First-principles data

Task: estimate the r2SCAN+U+rVV10 result for Li2MoBr6 [R-3, no. 148].
Answer: electron mass (in the ab plane) 1.3 m_e and electron mass (along c) 0.97 m_e

Task: estimate the DFT-r2SCAN result for ordered Nd2Zr1.5Ti0.5O7 [R-3m, no. 166].
Answer: electron mass (in the ab plane) 3.7 m_e and electron mass (along c) 2.7 m_e

Q: What does DFT-r2SCAN give for LiPbScO4 [Imma, no. 74]?
A: The electron mass (along b) is 0.34 m_e, the electron mass (along c) is 0.35 m_e and the electron mass (along a) is 0.40 m_e.

Task: estimate the DFT-r2SCAN result for LiTl4F5 [I4/m].
Answer: electron mass (in the ab plane) 0.36 m_e and electron mass (along c) 0.65 m_e